Simulation summary

compound  space group  case  functional  remark  axial part (A∥ − A_iso)/2 of the niobium-93 hyperfine tensor [MHz]
monoclinic hafnium dioxide  P2_1/c  oxygen vacancy neighboring a niobium-on-hafnium substitution, charge -3, spin 1, on the O site with 3 Hf at a mean 2.08 Å, about C1 symmetry, nucleus: Nb with 4 O at 2.10 to 2.24 Å and 1 Hf at 2.78 Å, part of the defect and with the most spin  HSE06 hybrid DFT  transition-metal guests' couplings missed their lab check; the ground state is unsure; the orbital term is left out, and may be large  20.8
beta-trisilicon tetranitride  -  niobium-on-silicon substitution, charge 0, spin 1/2, about Cs symmetry, nucleus: Nb with 5 N at 1.94 to 2.76 Å, part of the defect and with the most spin  r2SCAN on HSE06 geometries  transition-metal guests' couplings missed their lab check; the orbital term is left out, and may be large; in a test radical the isotropic part was over 25% off the all-electron value  75.4
monoclinic ZrO2  P21/c  Cl on O's site next to Nb on Zr's site, charge +1, spin 1/2, on the O site with 3 Zr at a mean 2.09 Å, about C1 symmetry, nucleus: Nb with 6 O at 2.03 to 2.20 Å and 1 Cl at 2.37 Å, part of the defect and with the most spin  HSE06 hybrid DFT  transition-metal guests' couplings missed their lab check; the orbital term is left out, and may be large  -82.9